DFT results

HfSiC2 (P-4m2), B substituting for C, 1 in 16 by r²SCAN+rVV10 → net magnetic moment of the simulation cell (spin only) 0.967 μB, largest atomic spin magnetic moment 0.301 μB